transition-state theory on rev-vdW-DF2//r²SCAN+rVV10 predicts that the reaction O-H* + AlMe3 → O-AlMe2* + CH4 (AlMe3 = trimethylaluminium) at a full inhibitor layer of (dimethylamino)trimethylsilane (bound by SiMe3(NMe2) + H* → SiC3H9* + C2H7N; 2.7 per nm²) on amorphous Al2O3 with 7.2 OH per nm² (1.11 nm² cell, gas at 10 Pa) (remark: not checked against measurements; one patch of a glass that a learned potential made; the slab has a lower form; with estimated vibrations) has an Arrhenius activation energy of the reaction from the adsorbed state at 250 °C of 0.49 eV, a log k (base 10, k in s⁻¹) for the surface reaction from the adsorbed state at 250 °C of 8.4, a common logarithm of the rate coefficient for the reverse process (per second) at 250 °C of -7.8, an Arrhenius activation energy of the gaseous product's desorption step, 250 °C of 0.02 eV, a base-10 logarithm of the product desorption rate constant in s⁻¹ at 250 °C of 12.9 and a log10 of the probability of reaction per gas-surface collision at 250 °C of -5.2.